Calculated properties

Calculations on Cr2MnTeO8(010) surface (#65) (9.6 Å film) with MS0 (remark: not the ground state; doubtful: it includes the strain energy of another functional's geometry) yield a surface energy of 0.82 J/m². With PET-OMat-S (machine-learned potential), we obtain for PdCo4Sc5 (#123) a volume of 15.8 Å³ per atom. Calculations on the (11-20) surface of Ag3Al (P-6m2) (8.7 Å film) with BLYP (remark: doubtful: it includes the strain energy of another functional's geometry) yield a surface energy of 0.45 J/m². Calculations on RhLaBN(001) surface (#129) (22.4 Å film) with hybrid DFT (HSE06) yield a density of states within about 0.2 eV of the Fermi level of 0.185 states/eV per atom. Calculations on a Cl_S center in a sheet of SrS2O6 (12.5% Cl) with WC yield an ionization potential of 5.70 eV. With DFT (r2SCAN), we obtain for a neutral V_Mg center in LaMg2Ca (#225) (32-atom cell) a mean outward shift of the defect site's first shell of neighbours of -0.014 Å and a largest shift of a host atom of 0.085 Å. Calculations on AuCu3-type In3Yb with hybrid DFT (HSE06) (remark: doubtful: it includes the strain energy of another functional's geometry) yield an energy of formation of -0.36 eV per atom. With DFT (r2SCAN), we obtain for a neutral V_Ni center in ZnCu6Ni (#123) (32-atom cell) a density of states within about 0.4 eV of the Fermi level of 0.363 states/eV per atom.